## WSiC₂ (space group R3m, no. 160)
PBEsol results
ρ0λ averaged over transport directions: 15.50 10⁻¹⁶ Ω m²
resistivity–mean free path product in the basal plane: 13.22 10⁻¹⁶ Ω m²
ρ0λ along c: 23.68 10⁻¹⁶ Ω m²
ν_VRH: 0.289
longitudinal wave speed cL in a polycrystal: 6.742 km/s
transverse sound velocity vt of the polycrystalline aggregate: 3.673 km/s

## WMoC (space group P3m1)
r2SCAN results
ρ0λ averaged over transport directions: 7.887 10⁻¹⁶ Ω m²
resistivity–mean free path product in the basal plane: 8.946 10⁻¹⁶ Ω m²
ρ0λ along c: 6.378 10⁻¹⁶ Ω m²
ν_VRH: 0.277
longitudinal wave speed cL in a polycrystal: 6.375 km/s
transverse sound velocity vt of the polycrystalline aggregate: 3.542 km/s

## Ta₂IrCu (space group I4/mmm, no. 139)
PBEsol results
ρ0λ averaged over transport directions: 8.645 10⁻¹⁶ Ω m²
resistivity–mean free path product in the basal plane: 8.456 10⁻¹⁶ Ω m²
ρ0λ along c: 9.049 10⁻¹⁶ Ω m²
ν_VRH: 0.361

## TiIrNiAl (space group P4mm)
PBEsol results
ρ0λ averaged over transport directions: 8.831 10⁻¹⁶ Ω m²
resistivity–mean free path product in the basal plane: 9.070 10⁻¹⁶ Ω m²
ρ0λ along c: 8.388 10⁻¹⁶ Ω m²
ν_VRH: 0.332
longitudinal wave speed cL in a polycrystal: 5.506 km/s
transverse sound velocity vt of the polycrystalline aggregate: 2.759 km/s

## TiHfCP (space group P4/mmm)
PBEsol results
ρ0λ averaged over transport directions: 11.65 10⁻¹⁶ Ω m²
resistivity–mean free path product in the basal plane: 13.10 10⁻¹⁶ Ω m²
ρ0λ along c: 9.542 10⁻¹⁶ Ω m²
ν_VRH: 0.226
longitudinal wave speed cL in a polycrystal: 6.529 km/s
transverse sound velocity vt of the polycrystalline aggregate: 3.886 km/s

## BaAlSi (space group P6̄m2, no. 187)
r2SCAN results
ρ0λ averaged over transport directions: 22.68 10⁻¹⁶ Ω m²
resistivity–mean free path product in the basal plane: 18.09 10⁻¹⁶ Ω m²
ρ0λ along c: 46.09 10⁻¹⁶ Ω m²
ν_VRH: 0.189
longitudinal wave speed cL in a polycrystal: 5.250 km/s
transverse sound velocity vt of the polycrystalline aggregate: 3.251 km/s

## Zr₂CP (space group P3̄m1, no. 164)
r2SCAN results
ρ0λ averaged over transport directions: 14.40 10⁻¹⁶ Ω m²
resistivity–mean free path product in the basal plane: 13.13 10⁻¹⁶ Ω m²
ρ0λ along c: 17.83 10⁻¹⁶ Ω m²
ν_VRH: 0.310
longitudinal wave speed cL in a polycrystal: 6.739 km/s
transverse sound velocity vt of the polycrystalline aggregate: 3.533 km/s

## TaRuRhAl (space group P4mm)
PBEsol results
ρ0λ averaged over transport directions: 10.10 10⁻¹⁶ Ω m²
resistivity–mean free path product in the basal plane: 10.84 10⁻¹⁶ Ω m²
ρ0λ along c: 8.897 10⁻¹⁶ Ω m²
ν_VRH: 0.322
longitudinal wave speed cL in a polycrystal: 5.512 km/s
transverse sound velocity vt of the polycrystalline aggregate: 2.826 km/s